{"formula": "Na5Ca2LaN2", "sg": "P3m1, trigonal", "case": "spin-orbit: if heavy", "xc": "r²SCAN", "phonon-limited resistivity at 300 K along the best direction [μΩ cm]": 4.95, "ratio of the highest to the lowest resistivity by direction": 167.12, "phonon-limited resistivity at 77 K by Ziman's formula in r2SCAN, with any correction for spin-orbit coupling [μΩ cm]": 1.35, "rise of the phonon-limited resistivity with temperature at 300 K in r2SCAN, with any correction for spin-orbit coupling [% per K]": 0.359, "Drude lifetime of the electrons at 300 K in r2SCAN, with any correction for spin-orbit coupling [fs]": 39.7, "plasma energy in r2SCAN, with any correction for spin-orbit coupling [eV]": 4.08}
{"formula": "AlB2-type ZrB2", "xc": "r²SCAN", "phonon-limited resistivity at 300 K along the best direction [μΩ cm]": 4.84, "ratio of the highest to the lowest resistivity by direction": 1.23, "phonon-limited resistivity at 77 K by Ziman's formula in r2SCAN [μΩ cm]": 0.25, "rise of the phonon-limited resistivity with temperature at 300 K in r2SCAN [% per K]": 0.518, "Drude lifetime of the electrons at 300 K in r2SCAN [fs]": 46.1, "plasma energy in r2SCAN [eV]": 4.54}
{"formula": "Pt2SnBi", "sg": "P-6m2, hexagonal", "xc": "r²SCAN", "phonon-limited resistivity at 300 K along the best direction [μΩ cm]": 10.73, "ratio of the highest to the lowest resistivity by direction": 2.12, "phonon-limited resistivity at 77 K by Ziman's formula in r2SCAN [μΩ cm]": 2.85, "rise of the phonon-limited resistivity with temperature at 300 K in r2SCAN [% per K]": 0.342, "Drude lifetime of the electrons at 300 K in r2SCAN [fs]": 9.4, "plasma energy in r2SCAN [eV]": 6.32}
{"formula": "Mg2Ni9Ge8", "sg": "P-31m, trigonal", "xc": "r²SCAN", "phonon-limited resistivity at 300 K along the best direction [μΩ cm]": 12.68, "ratio of the highest to the lowest resistivity by direction": 3.55, "phonon-limited resistivity at 77 K by Ziman's formula in r2SCAN [μΩ cm]": 4.17, "rise of the phonon-limited resistivity with temperature at 300 K in r2SCAN [% per K]": 0.358, "Drude lifetime of the electrons at 300 K in r2SCAN [fs]": 13.8, "plasma energy in r2SCAN [eV]": 3.81}
{"formula": "Sc12C5S7", "sg": "P-31m, trigonal", "xc": "GGA-PBEsol", "phonon-limited resistivity at 300 K along the best direction [μΩ cm]": 20.41, "ratio of the highest to the lowest resistivity by direction": 5.28, "phonon-limited resistivity at 77 K by Ziman's formula [μΩ cm]": 1.83, "rise of the phonon-limited resistivity with temperature at 300 K [% per K]": 0.452, "Drude lifetime of the electrons at 300 K [fs]": 23.1, "plasma energy in PBEsol [eV]": 2.75}
{"formula": "DyZrB4", "sg": "P6/mmm, hexagonal", "xc": "r²SCAN", "phonon-limited resistivity at 300 K along the best direction [μΩ cm]": 8.34, "ratio of the highest to the lowest resistivity by direction": 1.38, "phonon-limited resistivity at 77 K by Ziman's formula in r2SCAN [μΩ cm]": 0.69, "rise of the phonon-limited resistivity with temperature at 300 K in r2SCAN [% per K]": 0.493, "Drude lifetime of the electrons at 300 K in r2SCAN [fs]": 18.4, "plasma energy in r2SCAN [eV]": 5.38}
{"formula": "TiFe3Co8Al4", "sg": "Pm-3m, cubic", "xc": "GGA-PBEsol", "phonon-limited resistivity at 300 K along the best direction [μΩ cm]": 15.54}
{"formula": "Mn5FeBi3Sb3", "sg": "R3, rhombohedral", "xc": "GGA-PBEsol", "phonon-limited resistivity at 300 K along the best direction [μΩ cm]": 25.02, "mean spin polarisation of a current that phonons alone scatter [%]": 92, "size of the mean spin polarisation of a current that phonons alone scatter [%]": 92, "largest spin polarisation along any direction of a current that phonons alone scatter [%]": 93}